Computed values

ωB97X-D3(BJ) predicts that the transition state of the gas-phase reaction Hf(CH3O)(MeCp)2(CH3) + SiH3NHSiH3 → Hf(N(SiH3)2)(CH3O)(MeCp)2 + CH4 (singlet path; second reactant: a molecular model of an imide bridge; surface modeled: silicon nitride) has a Hf-C Mayer bond order (breaking bond) of 0.67, a H-N Mayer bond order (breaking bond) of 0.39 and a forming-bond Hf-N Mayer BO of 0.37. ωB97X-D3(BJ) predicts that the transition state of the gas-phase reaction HfCpCl3 + Si(OCH3)(OSiH3)3 → Hf(CH3O)Cl3 + Si(OSiH3)3(cyclo[CHCHCHCHCH]) (singlet path; second reactant: a molecular model of a methoxy group; surface modeled: silica) (remark: another of the model's groups binds in the highest saddle, which may lie too low) has a Hf-C Mayer bond order (breaking bond) of 0.80 and a forming-bond Hf-O Mayer BO of 0.49.